Calculated properties

When an O atom (bonded to 3 In; 3.80 Å from the defect) at an O vacancy holding two H (charge +2; as one H on metal and a hydroxyl; the missing O was bonded to 1 In, 1 Ga and 1 Zn; nearest metals Zn at 1.9 Å, In at 2.1 Å, Ga at 2.7 Å, Zn at 3.4 Å and Zn at 3.4 Å) in low-density a-InGaZnO4 model with ρ = 5.53 g·cm⁻³ is calculated with DFT-r2SCAN (remark: not checked against measurements; a learned potential made the glass; without the cell's charged background, about 0.2 eV higher per unit of positive charge; with the core hole its sign may differ), the initial-state oxygen 1s core-electron binding energy minus its mean value in the film without defects is -0.04 eV and the initial-state oxygen 1s core-electron binding energy minus that of the same atom without the defect is 0.22 eV. We ran DFT-r2SCAN on an O atom (bonded to 1 In, 2 Ga and 1 Zn; 2.87 Å from the defect) at an O vacancy (charge +2; the missing O was bonded to 1 In, 1 Ga and 1 Zn; nearest metals In at 2.4 Å, Zn at 2.4 Å, Ga at 3.2 Å, Ga at 3.3 Å and In at 3.4 Å) in a-InGaZnO (In:Ga:Zn = 1:3:2) (remark: not checked against measurements; a learned potential made the glass; includes a lasting rearrangement of the glass; without the cell's charged background, about 0.2 eV higher per unit of positive charge; with the core hole its sign may differ) and found that its initial-state oxygen 1s core-electron binding energy minus its mean value in the film without defects is 0.03 eV and its initial-state oxygen 1s core-electron binding energy minus that of the same atom without the defect is 0.07 eV. When an O atom (bonded to 2 In and 1 Zn; 2.56 Å from the defect) at interstitial H (charge +1; as a hydroxyl; nearest metals Zn at 2.3 Å, In at 2.5 Å, Zn at 2.7 Å, Zn at 2.7 Å and Zn at 2.8 Å) in amorphous In-Zn mixed oxide with a molar In-to-Zn ratio of 1:3 is calculated with DFT-r2SCAN (remark: not checked against measurements; a learned potential made the glass; includes a lasting rearrangement of the glass; without the cell's charged background, about 0.2 eV higher per unit of positive charge; with the core hole its sign may differ), the initial-state oxygen 1s core-electron binding energy minus its mean value in the film without defects is -0.62 eV and the initial-state oxygen 1s core-electron binding energy minus that of the same atom without the defect is 0.04 eV. We ran DFT-r2SCAN on an O atom (neighbours Ga at 1.87 Å (which has 4 O), Ga at 1.90 Å (4 O), Ga at 1.92 Å (4 O); 2.81 Å from the defect) at an O vacancy (charge 0; the missing O was bonded to 3 Ga; nearest metals Ga at 1.5 Å, Ga at 1.6 Å, Ga at 2.2 Å, Ga at 3.4 Å and Ga at 3.5 Å) in Ga2O3 with an amorphous structure (remark: not checked against measurements; a learned potential made the glass; with the core hole its sign may differ) and found that its initial-state oxygen 1s core-electron binding energy minus its mean value in the film without defects is 0.79 eV and its initial-state oxygen 1s core-electron binding energy minus that of the same atom without the defect is 0.46 eV. We ran DFT-r2SCAN on an O atom (bonded to 1 In, 1 Ga and 1 Zn; 3.82 Å from the defect) at interstitial H (charge -1; as a hydroxyl; nearest metals In at 2.6 Å, In at 2.6 Å, Ga at 2.6 Å, In at 3.0 Å and In at 3.1 Å) in a-InGaZnO (In:Ga:Zn = 2:1:1) (remark: not checked against measurements; a learned potential made the glass; it may ionize in a larger cell; metals trap two of the electrons, and in HSE06 such forms are almost never as stable as charge +1; includes a lasting rearrangement of the glass; without the cell's charged background, about 0.2 eV higher per unit of positive charge; with the core hole its sign may differ) and found that its initial-state oxygen 1s core-electron binding energy minus its mean value in the film without defects is -0.15 eV and its initial-state oxygen 1s core-electron binding energy minus that of the same atom without the defect is -0.02 eV. When an O atom (bonded to 2 In, 1 Ga and 1 Zn; 3.42 Å from the defect) at an O vacancy holding one H (charge +1; as H on metal; the missing O was bonded to 2 In and 1 Ga; nearest metals In at 2.0 Å, In at 2.1 Å, Ga at 3.0 Å, In at 3.3 Å and Zn at 3.3 Å) in amorphous In-Ga-Zn oxide (In:Ga:Zn = 1:2:1) is calculated with DFT-r2SCAN (remark: not checked against measurements; a learned potential made the glass; without the cell's charged background, about 0.2 eV higher per unit of positive charge; with the core hole its sign may differ), the initial-state oxygen 1s core-electron binding energy minus its mean value in the film without defects is -0.13 eV and the initial-state oxygen 1s core-electron binding energy minus that of the same atom without the defect is -0.28 eV. When an O atom (bonded to 1 In, 1 Ga and 1 Zn; 3.12 Å from the defect) at interstitial H (charge +1; as a hydroxyl; nearest metals Zn at 2.3 Å, Ga at 2.4 Å, Ga at 2.7 Å, Zn at 2.9 Å and Zn at 3.1 Å) in amorphous In-Ga-Zn oxide (In:Ga:Zn = 1:1:2) is calculated with DFT-r2SCAN (remark: not checked against measurements; a learned potential made the glass; includes a lasting rearrangement of the glass; without the cell's charged background, about 0.2 eV higher per unit of positive charge; with the core hole its sign may differ), the initial-state oxygen 1s core-electron binding energy minus its mean value in the film without defects is -0.11 eV and the initial-state oxygen 1s core-electron binding energy minus that of the same atom without the defect is 0.46 eV. We ran DFT-r2SCAN on an O atom (bonded to 2 In and 2 Zn; 2.22 Å from the defect) at interstitial H (charge -1; as a hydroxyl; nearest metals Zn at 2.4 Å, Zn at 2.4 Å, In at 2.6 Å, In at 2.7 Å and In at 2.9 Å) in amorphous In-Ga-Zn oxide (In:Ga:Zn = 3:1:2) (remark: not checked against measurements; a learned potential made the glass; the structure isn't a minimum in HSE06; it may ionize in a larger cell; metals trap two of the electrons, and in HSE06 such forms are almost never as stable as charge +1; includes a lasting rearrangement of the glass; without the cell's charged background, about 0.2 eV higher per unit of positive charge; with the core hole its sign may differ) and found that its initial-state oxygen 1s core-electron binding energy minus its mean value in the film without defects is 0.17 eV and its initial-state oxygen 1s core-electron binding energy minus that of the same atom without the defect is -0.15 eV. When an O atom (bonded to 1 In and 2 Ga; 3.53 Å from the defect) at interstitial H (charge -1; as a hydroxyl; nearest metals Ga at 2.4 Å, In at 2.5 Å, Ga at 2.6 Å, In at 2.6 Å and In at 2.7 Å) in amorphous In-Ga mixed oxide with a molar In-to-Ga ratio of 2:1 is calculated with DFT-r2SCAN (remark: not checked against measurements; a learned potential made the glass; metals trap two of the electrons, and in HSE06 such forms are almost never as stable as charge +1; without the cell's charged background, about 0.2 eV higher per unit of positive charge; with the core hole its sign may differ), the initial-state oxygen 1s core-electron binding energy minus its mean value in the film without defects is 0.21 eV and the initial-state oxygen 1s core-electron binding energy minus that of the same atom without the defect is -0.16 eV. We ran DFT-r2SCAN on an O atom (bonded to 2 In, 1 Ga and 1 Zn; 3.21 Å from the defect) at an O vacancy holding one H (charge +1; as H on metal; the missing O was bonded to 3 In and 1 Zn; nearest metals In at 1.9 Å, In at 2.5 Å, In at 2.5 Å, Zn at 2.6 Å and In at 3.3 Å) in amorphous In-Ga-Zn oxide (In:Ga:Zn = 5:1:3) (remark: not checked against measurements; a learned potential made the glass; includes a lasting rearrangement of the glass; without the cell's charged background, about 0.2 eV higher per unit of positive charge; with the core hole its sign may differ) and found that its initial-state oxygen 1s core-electron binding energy minus its mean value in the film without defects is 0.16 eV and its initial-state oxygen 1s core-electron binding energy minus that of the same atom without the defect is -0.24 eV. When an O atom (bonded to 2 In and 3 Zn; to 2 In and 2 Zn without the defect; 3.98 Å from the defect) at an O vacancy holding two H (charge +2; as one H on metal and a hydroxyl; the missing O was bonded to 1 In and 3 Zn; nearest metals Zn at 1.8 Å, In at 2.0 Å, Zn at 2.4 Å, Zn at 2.4 Å and In at 3.6 Å) in amorphous In-Ga-Zn oxide (In:Ga:Zn = 5:1:6) is calculated with DFT-r2SCAN (remark: not checked against measurements; a learned potential made the glass; includes a lasting rearrangement of the glass; without the cell's charged background, about 0.2 eV higher per unit of positive charge; with the core hole its sign may differ), the initial-state oxygen 1s core-electron binding energy minus its mean value in the film without defects is -0.13 eV and the initial-state oxygen 1s core-electron binding energy minus that of the same atom without the defect is 0.15 eV. We ran DFT-r2SCAN on an O atom (bonded to 3 Ga; 3.70 Å from the defect) at an O vacancy holding one H (charge -1; as H on metal; the missing O was bonded to 1 In and 2 Ga; nearest metals Ga at 1.9 Å, In at 2.0 Å, Ga at 2.4 Å, Ga at 3.4 Å and Ga at 3.6 Å) in amorphous In-Ga mixed oxide with a molar In-to-Ga ratio of 1:5 (remark: not checked against measurements; a learned potential made the glass; metals trap two of the electrons, and in HSE06 such forms are almost never as stable as charge +1; without the cell's charged background, about 0.2 eV higher per unit of positive charge; with the core hole its sign may differ) and found that its initial-state oxygen 1s core-electron binding energy minus its mean value in the film without defects is 0.75 eV and its initial-state oxygen 1s core-electron binding energy minus that of the same atom without the defect is 0.09 eV.